Relaxed structures from a DFT study of interstitial N at the Si core of the 90° Shockley partial in SiC (F-43m)

They can include metastable forms and reference structures, such as a clean host or a free molecule. Learned potentials proposed many of the starting structures, and made any amorphous part.

The host after the guest has left (288 C and 288 Si atoms), relaxed in r2SCAN:
576
Lattice="15.0888 -15.1411 0.0158 16.9147 15.1411 -0.0209 0 0 12.3218" pbc="T T T"
Si 19.138 -9.728 0.009
C 8.447 -7.878 0.013
C 13.825 -7.886 0.009
C 19.133 -7.858 0.016
Si 15.609 -7.254 0.009
Si 10.249 -7.249 0.017
Si 20.904 -7.246 0.029
C 15.649 -5.364 0.012
C 20.928 -5.375 0.023
C 10.287 -5.344 0.026
Si 22.702 -4.784 0.033
Si 12.102 -4.727 0.019
Si 17.435 -4.731 0.012
C 22.755 -2.899 0.028
C 27.848 -2.919 0.002
C 12.21 -2.835 0.025
C 17.541 -2.842 0.005
Si 14.041 -2.204 0.015
C 14.279 -0.32 0.012
Si 16.081 0.321 -0.001
C 10.988 2.224 0.04
C 16.265 2.21 0.007
C 27.264 2.156 -0.005
Si 12.765 2.842 0.026
Si 18.071 2.846 -0.001
Si 7.556 2.968 0.043
C 12.836 4.723 0.023
C 18.151 4.74 0.003
C 23.547 4.688 0.023
C 7.567 4.815 0.03
Si 25.351 5.334 -0.001
Si 9.339 5.385 0.025
Si 14.609 5.357 0.012
Si 19.951 5.367 0.002
C 9.34 7.24 0.019
C 14.628 7.241 0.01
C 19.98 7.273 -0.004
Si 11.104 7.847 0.032
Si 16.397 7.883 -0.001
Si 21.776 7.918 -0.002
C 16.367 9.772 -0.011
Si 12.83 10.352 0.005
Si 8.619 -2.116 0.071
Si 10.814 0.339 0.083
Si 23.54 2.76 0.06
C 11.084 9.711 0.053
Si 24.525 -2.323 0.17
C 9.022 -0.263 0.229
C 25.056 -0.499 0.601
C 26.59 -0.494 1.305
C 5.248 -0.237 1.328
Si 3.453 0.351 1.43
C 13.05 -12.937 1.529
Si 14.811 -12.296 1.527
C 14.736 -10.407 1.54
C 20.019 -10.345 1.547
Si 11.131 -9.808 1.55
Si 16.502 -9.768 1.542
C 16.49 -7.881 1.55
C 7.573 -5.283 1.542
C 20.15 -2.863 1.548
C 3.854 -2.798 1.514
Si 26.968 -2.33 1.549
Si 16.705 -2.203 1.545
Si 5.644 -2.095 1.485
C 22.168 -0.378 1.489
C 16.949 -0.317 1.522
Si 18.764 0.315 1.498
Si 30.178 0.311 1.485
C 3.247 2.239 1.495
C 18.957 2.204 1.53
Si 26.265 2.728 1.543
Si 15.409 2.845 1.549
Si 20.791 2.811 1.532
Si 4.96 2.934 1.504
C 15.486 4.732 1.55
C 20.845 4.718 1.54
C 26.242 4.667 1.533
Si 17.27 5.37 1.542
C 17.293 7.262 1.539
C 22.673 7.266 1.542
Si 19.077 7.901 1.533
C 13.717 9.745 1.548
C 19.056 9.797 1.521
Si 15.468 10.394 1.529
Si 20.842 10.451 1.517
C 15.379 12.281 1.509
Si 17.12 12.933 1.496
C 16.902 14.824 1.471
C 11.135 -7.895 1.558
C 21.773 -7.874 1.571
Si 12.934 -7.261 1.553
Si 23.545 -7.29 1.57
Si 7.551 -7.221 1.552
Si 18.259 -7.244 1.556
C 12.978 -5.364 1.561
C 18.293 -5.362 1.555
C 23.544 -5.443 1.57
Si 25.294 -4.838 1.63
Si 9.401 -4.689 1.573
Si 14.78 -4.733 1.555
Si 20.067 -4.747 1.56
C 9.489 -2.795 1.602
C 14.894 -2.843 1.555
Si 21.925 -2.27 1.558
Si 11.36 -2.187 1.575
C 11.678 -0.309 1.582
Si 13.467 0.322 1.562
C 13.624 2.209 1.561
C 8.416 2.341 1.598
Si 10.174 2.895 1.58
C 10.21 4.762 1.567
Si 22.653 5.338 1.561
Si 6.69 5.411 1.565
Si 11.976 5.362 1.564
C 11.986 7.231 1.568
Si 13.745 7.866 1.552
C 25.265 -2.994 1.715
C 24.379 2.11 1.651
Si 8.269 0.498 1.849
Si 23.918 0.234 1.864
Si 6.08 0.492 2.827
Si 27.4 0.263 2.948
Si 2.894 -2.187 3.044
C 2.659 -0.297 3
C 29.276 -0.338 2.983
Si 0.838 0.326 3.024
Si 21.338 0.273 3.02
C 5.835 2.335 3.037
Si 29.029 2.816 3.046
C 18.046 12.305 3.037
Si 14.469 12.915 3.039
C 15.714 -12.925 3.062
Si 17.462 -12.283 3.061
C 12.049 -10.426 3.084
C 17.391 -10.398 3.08
Si 13.832 -9.785 3.081
Si 19.143 -9.75 3.093
C 8.445 -7.88 3.093
C 13.825 -7.891 3.091
C 19.129 -7.879 3.097
Si 15.608 -7.255 3.09
Si 20.893 -7.267 3.107
Si 10.246 -7.243 3.103
C 15.65 -5.365 3.095
C 20.904 -5.41 3.101
C 10.279 -5.327 3.121
Si 22.671 -4.844 3.103
Si 12.1 -4.723 3.107
Si 17.434 -4.73 3.094
Si 6.669 -4.624 3.076
C 22.677 -3.018 3.094
C 27.852 -2.905 3.095
C 12.206 -2.831 3.118
C 17.538 -2.842 3.09
C 6.674 -2.657 3.054
Si 14.049 -2.198 3.101
Si 19.327 -2.218 3.086
C 14.328 -0.315 3.085
C 19.543 -0.329 3.062
Si 10.903 0.334 3.135
Si 16.116 0.323 3.074
C 11.01 2.232 3.121
C 16.281 2.213 3.083
C 21.653 2.161 3.096
C 27.239 2.162 3.054
Si 18.081 2.845 3.076
Si 12.784 2.85 3.106
Si 7.577 2.952 3.131
C 12.844 4.732 3.103
C 18.156 4.74 3.079
C 23.543 4.687 3.123
C 7.575 4.806 3.115
Si 25.35 5.33 3.081
Si 9.339 5.398 3.101
Si 14.615 5.362 3.092
Si 19.955 5.365 3.08
C 14.631 7.245 3.089
C 9.338 7.252 3.098
C 19.981 7.272 3.074
Si 11.108 7.844 3.112
Si 16.4 7.886 3.079
Si 21.777 7.916 3.077
C 11.093 9.698 3.133
C 16.37 9.774 3.069
C 21.776 9.842 3.061
Si 12.83 10.356 3.093
Si 18.137 10.415 3.058
Si 8.635 -2.105 3.151
Si 23.528 2.761 3.181
Si 24.358 -2.347 3.267
C 9.125 -0.271 3.303
C 23.843 -0.513 3.728
C 22.304 -0.499 4.405
C 26.731 -0.382 4.534
C 5.37 -0.25 4.457
Si 30.149 0.307 4.537
Si 3.502 0.35 4.53
C 16.881 14.823 4.524
C 13.034 -12.941 4.603
Si 14.803 -12.301 4.601
C 14.731 -10.411 4.618
C 20.03 -10.368 4.633
Si 11.149 -9.787 4.629
Si 16.499 -9.772 4.619
C 11.145 -7.883 4.637
C 16.488 -7.886 4.629
Si 12.94 -7.255 4.634
Si 7.548 -7.227 4.632
Si 18.256 -7.248 4.633
C 12.982 -5.36 4.643
C 18.289 -5.37 4.635
C 7.559 -5.293 4.627
Si 20.062 -4.761 4.637
Si 14.782 -4.731 4.638
C 20.138 -2.888 4.63
C 3.839 -2.806 4.59
C 14.894 -2.84 4.642
Si 21.909 -2.326 4.616
Si 26.962 -2.274 4.625
Si 16.702 -2.2 4.633
Si 5.628 -2.139 4.565
C 11.773 -0.307 4.635
C 16.927 -0.313 4.63
Si 13.514 0.324 4.634
Si 18.735 0.319 4.609
C 3.264 2.232 4.581
C 13.644 2.217 4.64
C 18.941 2.209 4.622
Si 15.422 2.849 4.627
Si 20.769 2.823 4.621
Si 26.335 2.807 4.628
Si 4.989 2.898 4.598
C 15.493 4.737 4.63
C 20.836 4.725 4.625
C 26.277 4.711 4.616
C 10.216 4.793 4.637
Si 22.645 5.346 4.644
Si 6.694 5.408 4.645
Si 11.986 5.378 4.643
Si 17.274 5.369 4.622
C 11.99 7.24 4.649
C 17.293 7.261 4.619
C 22.667 7.265 4.623
Si 13.75 7.869 4.631
Si 19.075 7.895 4.614
C 13.721 9.742 4.626
C 19.049 9.792 4.6
Si 15.468 10.397 4.607
Si 20.831 10.437 4.597
C 15.376 12.286 4.584
Si 17.116 12.933 4.57
C 21.775 -7.874 4.652
Si 23.547 -7.285 4.657
C 23.546 -5.43 4.656
Si 25.303 -4.828 4.689
Si 9.38 -4.668 4.671
C 25.28 -2.976 4.739
C 9.428 -2.738 4.729
Si 11.356 -2.161 4.669
C 24.553 2.143 4.736
C 8.444 2.321 4.688
Si 10.196 2.944 4.651
Si 24.987 0.26 4.947
Si 8.82 0.51 5.002
C 15.705 -12.926 6.135
Si 17.453 -12.282 6.134
C 6.53 -2.802 6.143
Si 2.88 -2.191 6.124
C 2.616 -0.304 6.054
C 19.63 -0.334 6.108
C 29.359 -0.342 6.096
Si 0.808 0.323 6.085
Si 21.51 0.262 6.05
Si 27.566 0.261 6.066
Si 6.046 0.364 6.078
Si 10.905 0.497 6.067
C 21.684 2.161 6.138
C 5.866 2.259 6.138
Si 29.04 2.825 6.138
C 16.367 9.775 6.149
C 21.735 9.794 6.144
Si 18.132 10.412 6.14
C 18.036 12.301 6.117
Si 14.474 12.906 6.126
C 12.053 -10.421 6.165
C 17.39 -10.395 6.154
Si 13.835 -9.783 6.162
Si 19.142 -9.739 6.161
C 8.444 -7.88 6.175
C 13.827 -7.89 6.171
C 19.135 -7.865 6.171
Si 15.609 -7.255 6.17
Si 10.245 -7.246 6.179
Si 20.904 -7.249 6.186
C 15.652 -5.365 6.175
C 20.928 -5.377 6.183
C 10.28 -5.334 6.19
Si 22.702 -4.786 6.194
Si 6.606 -4.692 6.16
Si 12.099 -4.722 6.184
Si 17.436 -4.73 6.174
C 22.755 -2.9 6.189
C 27.849 -2.919 6.161
C 12.203 -2.829 6.195
C 17.544 -2.841 6.171
Si 14.039 -2.2 6.184
Si 19.34 -2.217 6.161
Si 8.326 -2.142 6.231
C 14.286 -0.316 6.195
Si 16.086 0.324 6.175
C 16.269 2.212 6.173
C 27.263 2.156 6.154
C 11.062 2.344 6.189
Si 18.072 2.845 6.162
Si 23.539 2.759 6.222
Si 7.578 2.939 6.204
Si 12.815 2.895 6.182
C 18.149 4.736 6.165
C 23.546 4.685 6.185
C 7.572 4.794 6.188
C 12.862 4.761 6.18
Si 25.349 5.332 6.16
Si 9.339 5.386 6.185
Si 14.624 5.376 6.172
Si 19.946 5.358 6.164
C 9.339 7.241 6.18
C 14.636 7.254 6.171
C 19.967 7.256 6.157
Si 11.104 7.85 6.193
Si 16.401 7.888 6.159
Si 21.757 7.892 6.16
C 11.084 9.713 6.214
Si 12.83 10.353 6.165
Si 24.525 -2.324 6.331
C 7.813 -0.288 6.341
C 25.057 -0.5 6.761
C 26.591 -0.495 7.465
C 5.139 -0.28 7.559
Si 3.394 0.339 7.612
Si 30.172 0.309 7.637
C 16.89 14.822 7.617
C 13.048 -12.939 7.687
Si 14.808 -12.297 7.682
C 14.735 -10.409 7.697
C 20.018 -10.353 7.694
Si 11.131 -9.81 7.708
Si 16.501 -9.769 7.697
C 11.135 -7.897 7.714
C 16.491 -7.883 7.707
C 21.773 -7.877 7.728
Si 12.934 -7.262 7.713
Si 23.545 -7.294 7.732
Si 7.545 -7.23 7.716
Si 18.26 -7.244 7.711
C 12.978 -5.364 7.719
C 18.295 -5.364 7.713
C 23.544 -5.446 7.732
C 7.552 -5.299 7.704
Si 9.37 -4.669 7.714
Si 14.781 -4.734 7.716
Si 20.069 -4.748 7.72
C 20.152 -2.865 7.709
C 3.808 -2.826 7.686
C 14.892 -2.844 7.719
C 9.403 -2.739 7.715
Si 21.927 -2.27 7.719
Si 26.968 -2.331 7.709
Si 11.292 -2.16 7.7
Si 16.702 -2.205 7.709
Si 5.575 -2.139 7.669
C 22.169 -0.379 7.651
C 11.527 -0.273 7.692
C 16.937 -0.319 7.697
Si 13.399 0.335 7.708
Si 18.758 0.313 7.667
C 3.237 2.234 7.654
C 13.617 2.216 7.723
C 18.952 2.201 7.695
Si 26.265 2.727 7.704
Si 15.405 2.844 7.713
Si 20.788 2.807 7.696
Si 4.958 2.921 7.656
Si 10.176 2.896 7.738
C 15.484 4.732 7.712
C 20.842 4.712 7.702
C 26.241 4.666 7.694
C 10.205 4.763 7.729
Si 22.65 5.332 7.724
Si 6.688 5.408 7.716
Si 11.975 5.365 7.723
Si 17.266 5.366 7.705
C 11.984 7.232 7.729
C 17.287 7.256 7.701
C 22.667 7.255 7.704
Si 13.745 7.866 7.713
Si 19.068 7.89 7.695
C 13.715 9.745 7.709
C 19.039 9.783 7.685
Si 15.465 10.393 7.691
Si 20.817 10.426 7.681
C 15.375 12.279 7.669
Si 17.114 12.931 7.655
Si 25.294 -4.84 7.792
C 24.379 2.109 7.812
C 8.415 2.32 7.763
C 25.266 -2.995 7.876
Si 23.919 0.233 8.026
Si 8.06 0.508 8.041
Si 5.94 0.524 9.037
C 29.276 -0.338 9.143
Si 27.4 0.263 9.108
C 15.699 -12.925 9.22
Si 17.444 -12.278 9.216
C 12.049 -10.427 9.243
C 17.385 -10.395 9.236
Si 13.832 -9.786 9.24
Si 19.136 -9.741 9.24
C 13.826 -7.891 9.25
Si 15.609 -7.257 9.249
Si 6.654 -4.631 9.239
C 12.178 -2.814 9.247
C 6.645 -2.661 9.219
Si 2.867 -2.19 9.214
Si 14.023 -2.201 9.249
Si 19.328 -2.221 9.247
C 2.578 -0.304 9.159
C 14.242 -0.315 9.247
C 19.544 -0.332 9.224
Si 0.796 0.324 9.182
Si 16.073 0.322 9.237
Si 21.338 0.271 9.182
C 16.264 2.208 9.248
C 27.239 2.162 9.214
C 5.79 2.376 9.211
Si 18.072 2.841 9.239
Si 29.029 2.816 9.205
C 18.15 4.735 9.242
Si 25.35 5.329 9.243
Si 19.95 5.361 9.242
C 19.976 7.267 9.236
Si 16.394 7.88 9.241
Si 21.772 7.911 9.238
C 16.362 9.768 9.232
C 21.766 9.834 9.223
Si 18.128 10.407 9.223
C 18.028 12.295 9.204
Si 14.467 12.914 9.201
C 8.444 -7.882 9.255
C 19.126 -7.874 9.251
Si 20.892 -7.266 9.265
Si 10.244 -7.243 9.252
C 15.651 -5.368 9.254
C 20.905 -5.41 9.261
C 10.273 -5.325 9.254
Si 22.672 -4.845 9.264
Si 12.091 -4.714 9.252
Si 17.435 -4.733 9.254
C 22.679 -3.019 9.255
C 27.85 -2.907 9.257
C 17.539 -2.846 9.25
Si 8.589 -2.12 9.308
Si 10.768 0.344 9.302
C 10.983 2.224 9.281
C 21.653 2.16 9.258
Si 12.76 2.842 9.267
Si 23.529 2.76 9.343
Si 7.546 2.97 9.285
C 12.832 4.724 9.264
C 23.543 4.685 9.285
C 7.564 4.816 9.271
Si 9.335 5.388 9.268
Si 14.606 5.356 9.253
C 9.337 7.244 9.264
C 14.625 7.239 9.251
Si 11.106 7.84 9.275
C 11.092 9.694 9.296
Si 12.828 10.353 9.255
Si 24.36 -2.348 9.429
C 8.979 -0.276 9.442
C 23.845 -0.513 9.889
C 22.306 -0.5 10.565
C 5.192 -0.241 10.586
Si 5.625 -2.095 10.731
C 26.734 -0.382 10.697
Si 30.142 0.307 10.703
Si 3.412 0.351 10.679
C 3.232 2.243 10.738
Si 4.938 2.954 10.748
C 15.37 12.282 10.749
Si 17.108 12.932 10.737
C 16.866 14.823 10.696
C 13.03 -12.941 10.765
Si 14.799 -12.299 10.764
C 14.73 -10.41 10.78
C 20.011 -10.33 10.789
Si 11.15 -9.786 10.787
Si 16.498 -9.77 10.78
C 11.144 -7.881 10.792
C 16.488 -7.885 10.79
C 21.773 -7.866 10.813
Si 12.938 -7.253 10.79
Si 23.547 -7.285 10.819
Si 7.548 -7.223 10.795
Si 18.257 -7.248 10.793
C 12.978 -5.355 10.792
C 18.289 -5.371 10.795
C 23.547 -5.429 10.817
C 7.567 -5.285 10.784
Si 20.063 -4.762 10.798
Si 9.395 -4.69 10.811
Si 14.779 -4.731 10.792
C 20.139 -2.889 10.79
C 3.842 -2.802 10.759
C 9.473 -2.795 10.838
C 14.885 -2.841 10.789
Si 21.91 -2.326 10.777
Si 26.962 -2.275 10.787
Si 11.339 -2.184 10.812
Si 16.696 -2.204 10.787
C 11.612 -0.303 10.831
C 16.913 -0.317 10.778
Si 13.421 0.322 10.806
Si 18.728 0.318 10.764
C 13.611 2.206 10.804
C 18.938 2.208 10.781
C 8.398 2.337 10.837
Si 15.401 2.841 10.792
Si 20.768 2.824 10.782
Si 26.336 2.807 10.789
Si 10.16 2.889 10.82
C 15.481 4.729 10.791
C 20.836 4.726 10.786
C 26.278 4.711 10.777
C 10.204 4.756 10.809
Si 22.645 5.348 10.806
Si 6.685 5.42 10.805
Si 11.97 5.357 10.807
Si 17.267 5.365 10.784
C 11.984 7.226 10.812
C 17.29 7.258 10.78
C 22.669 7.27 10.784
Si 13.744 7.859 10.793
Si 19.075 7.896 10.775
C 13.717 9.735 10.789
C 19.052 9.792 10.763
Si 15.463 10.392 10.77
Si 20.835 10.447 10.76
Si 25.303 -4.829 10.851
C 25.28 -2.976 10.901
C 24.554 2.143 10.897
Si 24.988 0.26 11.109
Si 8.213 0.494 11.06
Si 6.012 0.51 12.06
C 2.602 -0.298 12.233
Si 21.51 0.263 12.208
Si 27.566 0.262 12.23
C 15.7 -12.924 12.301
Si 17.446 -12.276 12.3
C 12.053 -10.418 12.327
C 17.388 -10.39 12.32
Si 13.835 -9.78 12.324
Si 6.666 -4.621 12.318
C 6.668 -2.651 12.296
Si 2.886 -2.183 12.288
Si 19.338 -2.217 12.32
C 19.63 -0.334 12.262
C 29.359 -0.341 12.265
Si 0.801 0.325 12.259
C 21.685 2.162 12.297
C 5.813 2.355 12.276
Si 29.04 2.827 12.302
C 21.776 9.843 12.303
Si 18.135 10.413 12.301
C 18.04 12.303 12.28
Si 14.473 12.906 12.29
